Computed values

* Al2GaInO6 (Cm): r2SCAN meta-GGA enthalpy of formation -2.6 eV per atom
* Tb3Co2Ge4 (C2/m): r2SCAN meta-GGA V/N 20 Å³/atom
* chalcopyrite ZnSiSb$_{2}$(101) surface: r2SCAN meta-GGA (remark: may be polar) surface energy γ 0.7 J/m2
* CdGeO$_{3}$ ilmenite (#148): r2SCAN meta-GGA energy of the next band above the CBM at the same k-point, relative to the CBM 4.30 eV, minimum energy spacing between the highest and second-highest valence bands near the band edge 0.00 eV, smallest principal effective mass of holes 2.33 m_0, effective hole mass m$_{h}$* along the direction of largest mass 3.57 m_0, abs(E$_{v}$↑ − E$_{v}$↓) 0.00 eV, VB1–VB2 splitting at the VBM 0.36 eV
* Ti2Ge (Pnma), (001) surface: r2SCAN meta-GGA surface energy γ 1.9 J/m2
* Zn$_{3}$SeS$_{2}$ (#9): r2SCAN meta-GGA calculated smallest direct gap 2.36 eV
* AgBiPtS2 (Cmc21): r2SCAN meta-GGA compression modulus 83 GPa
* MgZn$_{3}$S$_{4}$ (#215): derived from HSE06, and from the study of doping limits (r2SCAN+rVV10, against HSE06's band edges) doping-limit window width 3.52 eV